Computed values

RbNaO (R3̄m) by r2SCAN+rVV10 => shear modulus 8 GPa, Young's modulus 20 GPa
MgRh6P4 (P-6m2) by DFT-r2SCAN => shear modulus 57.8 GPa, Young's modulus 160 GPa